crystal; symmetry; functional; mean free path of electrons at 300 K in r2SCAN [nm]
ordered Li2MgGa0.5Al0.5; P-4m2; phonons alone in r²SCAN, at 300 K; 14.7